Calculated properties

1. tetragonal Ru2PrSi2 (I4/mmm, tetragonal): GGA-PBE magnetic moment 0.43 μB per atom; vs experimental value: saturation moment per atom = 0.538 μB (bulk magnetization)
2. hexagonal Al9PdRhEu (P-6m2, hexagonal): SevenNet-l3i5 (machine-learned potential) volume 18.8 Å³ per atom
3. orthorhombic Al2AsSbO8 (P222, orthorhombic): HSE06@PBE computed band gap 4.24 eV
4. tetragonal Tl3HgNa4 (P-4m2, tetragonal): SCAN computed band gap 0.00 eV
5. double perovskite AgRb2SbCl6, (111) in-plane biaxial strain of +2.4%, no out-of-plane cell relaxation: r²SCAN hole mass (harmonic mean over directions) 0.425 m_e, energy relative to the unstrained cell 5.680 meV/atom, mean in-plane stress, positive in tension 1.349 GPa
6. monoclinic Ga3LuO6 (Cm, monoclinic): revPBE electron effective mass 0.31 electron masses
7. monoclinic Mo2VZr (P2/m, monoclinic): GGA-PBEsol density 8.689 g/cm³, mean distance to the nearest neighbour 2.661 Å, lattice constant a 2.829 Å, lattice constant b 4.316 Å, lattice constant c 5.289 Å, β of the conventional cell 98.67 °
8. In7AlP7As (Pm), +1.5% biaxial strain in the (001) plane: HSE06@PBE computed smallest direct gap 1.185 eV